DFT results

crystal  space group  system  theory  remark  result
AgAs3Ge2  Cc, no. 9  point defect Sb_{As} (site 1 of 3), 1 out of 18  DFT (r2SCAN)  -  computed electronic gap between occupied and empty levels 0.018 eV
6H-SZn  -  point defect Sb_{S} (site 1 of 3), 1 out of 24  hybrid DFT (HSE06)  doubtful: a missing or small moment may come from starting with too little spin, or none  computed electronic gap between occupied and empty levels 0.000 eV
GeSi9Sn2  P1, no. 1  point defect In_{Sn} (next to 2 Ge and 2 Si), 1 out of 4  hybrid DFT (HSE06)  -  computed electronic gap between occupied and empty levels 0.000 eV
In5GaP4As2  P3m1  -  DFT-PBEsol  -  computed electronic gap between occupied and empty levels 0.132 eV
BiSb11Te12  C2/m, no. 12  far configuration  rVV10  -  computed electronic gap between occupied and empty levels 0.000 eV
Ga5Al2As7  Imm2  neutral Ga vacancy (site 1 of 3), 28-atom cell  DFT (LDA)  -  computed electronic gap between occupied and empty levels 0.000 eV
LiMoS2  P-1, no. 2  point defect N_{S} (site 3 of 4), 1 out of 24  DFT-PBEsol  -  computed electronic gap between occupied and empty levels 0.176 eV
Cd3Hg3S5Te  P3m1  -  DFT-PBEsol  -  computed electronic gap between occupied and empty levels 0.000 eV
Ga4AlAs3Sb2  Cm  neutral Al interstitial, 30-atom cell  r²SCAN+rVV10  -  computed electronic gap between occupied and empty levels 0.000 eV
O4Sn2Ti  P4_2/mbc, no. 135  point defect Zr_{Sn}, 1 out of 8  hybrid DFT (HSE06)  -  computed electronic gap between occupied and empty levels 1.149 eV; total magnetic moment per cell 2 Bohr magnetons; highest spin magnetic moment among all atomic sites 0.379 Bohr magnetons
TaSSe  -  neutral S vacancy in a sheet, 36-atom cell  DFT-PBEsol  -  computed electronic gap between occupied and empty levels 0.000 eV
AsGaIn2Sb2  I-4m2, no. 119  point defect Zn_{In}, 1 out of 10  hybrid DFT (HSE06)  -  computed electronic gap between occupied and empty levels 0.000 eV
In2PBi  I-42d  Sb substituting for Bi, 1 in 8  sX-LDA  doubtful: the k-points may have missed a band edge, or a crossing of bands  computed electronic gap between occupied and empty levels 0.059 eV
As3Ga2In2P  P-4m2, no. 115  point defect Pb_{Ga}, 1 out of 8  TPSS  -  computed electronic gap between occupied and empty levels 0.000 eV
Pb2S3SeSn2  P4mm, no. 99  neutral point defect S_{Se}, 32-atom supercell  DFT (LDA)  -  computed electronic gap between occupied and empty levels 0.100 eV
tetragonal RuAl2  I4/mmm  Bi dopant on an Al site, 1 in 18  AM05  doubtful: the moment doesn't fit the electron count, so bands are partly filled on this k-mesh  computed electronic gap between occupied and empty levels 0.000 eV
Lu2O7TaY  Cmcm, no. 63  point defect Cd_{Lu}, 1 out of 8  CAM-B3LYP  -  computed electronic gap between occupied and empty levels 4.882 eV; total magnetic moment per cell 1 Bohr magnetons; highest spin magnetic moment among all atomic sites 0.797 Bohr magnetons
AlGa2In3N6  R3, no. 146  point defect Pb_{Ga} (site 1 of 2), 1 out of 4  DD-r²SCANH  -  computed electronic gap between occupied and empty levels 0.519 eV; total magnetic moment per cell 0.995 Bohr magnetons; highest spin magnetic moment among all atomic sites 0.184 Bohr magnetons
Cd4Hg2Se3Te3  Pm  neutral Cd vacancy (next to 1 Se and 3 Te), 24-atom cell  optPBE-vdW  -  computed electronic gap between occupied and empty levels 0.000 eV
Cd3Hg3S4Se2  P3m1, no. 156  -  DFT-PBEsol  -  computed electronic gap between occupied and empty levels 0.000 eV
HgSe4Zn3  Pmn2_1, no. 31  point defect Cl_{Se} (site 1 of 3), 1 out of 16  optPBE-vdW  -  computed electronic gap between occupied and empty levels 0.000 eV
HfPtGe  Pnma  -  rev-vdW-DF2  -  computed electronic gap between occupied and empty levels 0.000 eV
wurtzite BeO  P6_3mc, no. 186  point defect Si_{Be}, 1 out of 24  evGW0@r²SCAN  -  computed electronic gap between occupied and empty levels 5.779 eV
orthorhombic CdCu2GeSe4  -  point defect Te_{Se} (site 3 of 3), 1 out of 16  hybrid DFT (HSE06)  -  computed electronic gap between occupied and empty levels 0.959 eV